Computed values

At₄InTl₃ in I4/mmm, no. 139 by r2SCAN+rVV10 → energy separation between the two highest valence bands 0.59 eV
MgAl2S4 in Pnma by DFT-r2SCAN → energy separation between the two highest valence bands 0.00 eV
Cl₉Ge₂PbRb₃ in P3̄m1, no. 164 by r2SCAN+rVV10 → energy separation between the two highest valence bands 2.82 eV
Br₂CY₂ in R3̄m, no. 166 by r2SCAN+rVV10 → energy separation between the two highest valence bands 0.00 eV
AuHK₂ in Cmcm, no. 63 by r2SCAN+rVV10 → energy separation between the two highest valence bands 1.49 eV
Br₄Cl₂Tl₂Zr in C2/m, no. 12 by r2SCAN+rVV10 → energy separation between the two highest valence bands 0.00 eV
K₂S₂SeTh in C2/m, no. 12 by r2SCAN+rVV10 → energy separation between the two highest valence bands 0.00 eV
Cs4KNaSb2 in P-6m2 by r2SCAN+rVV10 → energy separation between the two highest valence bands 0.04 eV
CsH₈LaN₄ in Cc, no. 9 by DFT-r2SCAN → energy separation between the two highest valence bands 0.00 eV
C₇H₁₂Li₂O₁₁S in P1̄, no. 2 by r2SCAN+rVV10 → energy separation between the two highest valence bands 0.08 eV
TlAg2VS4 in I-42m by DFT-r2SCAN → energy separation between the two highest valence bands 0.65 eV
Ac2GaAlO6 in Fm-3m by DFT-r2SCAN → energy separation between the two highest valence bands 0.00 eV